Calculated properties

Crystal	Case	Functional	Remark	Result
OH-terminated α-cristobalite SiO$_2$(101) with 4.9 single Si-OH groups per nm²	band of the O-H stretch of weakly hydrogen-bonded OH bonded to Si (the 3rd highest in wavenumber of 3 such; one mode per cell) at the reacting site after the step Hf-O-H* + TiCl4 → Hf-O-TiCl3* + HCl (earlier: HfCl4 binds at O-H and loses Cl as HCl, then H2O replaces the grafted group's Cl with OH, releasing HCl (three times)), lateral cell size 1.6 nm²	rev-vdW-DF2	such values missed their lab check in r2SCAN+rVV10; the product may have lower forms	harmonic frequency 3466 cm-1
Si(100)-(2×1) with the dangling bond of each dimer atom saturated by H	band of the symmetric Si-C stretch of CH3 bonded to Si (mixed with the bend of SiH bonded to three Si; one mode per cell) at the reacting site after the step Si-H* + SiMe3Cl → Si-SiMe3* + HCl, lateral cell size 1.2 nm²	rev-vdW-DF2	the product may have lower forms	harmonic frequency 603 cm-1
adsorbate-free Ru(0001)	band of the antisymmetric Ru-B stretch of B bonded to three Ru (mixed with the antisymmetric stretch of H bonded to B and Ru; the higher in wavenumber of 2 such; one mode per cell) at the reacting site after the step BH3 → BH2* + H*, lateral cell size 1.0 nm²	r²SCAN+rVV10	such values missed their lab check in r2SCAN+rVV10; the product may have lower forms	harmonic frequency 451 cm-1; harmonic wavenumber ν̃ of the deuterated analogue (D instead of H) 417 cm-1
monoclinic HfO$_2$	barium–sulfur complex (BaHf–SO), charge +4, at a 3-fold site of O, C1 symmetry, local vibrational mode: the 3rd highest of 3, mainly a stretch of O-S	RPBE at r²SCAN's lattice	its lab check passed, but had no case like this; may lie within the host's longitudinal optical band	harmonic vibrational frequency 805 cm-1
bare W(110)	band of the in-plane vibration of H bonded to three W (mixed with the up-and-down vibration of H bonded to three W; the higher in wavenumber of 2 such; one mode per cell) at the reacting site after the step EtSH → SEt* + H* (EtSH dissociates at a bond to H), 1.1 nm² cell	r²SCAN+rVV10	such values missed their lab check in r2SCAN+rVV10; the product may have lower forms	harmonic frequency 920 cm-1; harmonic wavenumber ν̃ of the deuterated analogue (D instead of H) 651 cm-1